First-principles data

## substitutional nitrogen impurity (N_O) in amorphous In-Ga-Zn-O of composition In:Ga:Zn = 1:1:2, charge +1, as N bonded to an O, with O bonded to Ga at 1.89 Å, and N bonded to Zn at 2.02 Å, In at 2.06 Å, In at 2.10 Å
DFT (r2SCAN) results
remark: a learned potential made the glass
O–N bond length: 1.507 Å
highest harmonic wavenumber of the defect with the host atoms frozen: 794 cm-1
Bader charge q$_{Bader}$ of that O: -0.84 e
Bader charge q$_{Bader}$ of that N: -0.86 e

## tetragonal (P42/nmc) Hf0.25Zr0.75O2 with Ce on 3.12% of the cation sites, stress-free, one quasi-random Zr24Hf7CeO64 cell
DFT (r2SCAN) results
remark: the same calculation in r2SCAN+rVV10 missed its lab check
mean static dielectric constant at fixed strain: 65.0
smallest principal component of the clamped static dielectric tensor: 18.5
second-largest principal static permittivity at constant strain: 85.2
ε$_{max}$^S (static, largest principal value): 91.3